Computed values

| Compound | Symmetry | Functional | Result |
|---|---|---|---|
| Li3Hg | Fm-3m | r²SCAN | absorption of a small sphere in water (400 to 700 nm) 51 μm²/μm³; absorption of a small sphere in water (700 to 1350 nm) 1.6 μm²/μm³ |
| RaSi<sub>6</sub>ON<sub>8</sub> | Imm2 | HSE06 | calculated band gap 5.69 eV |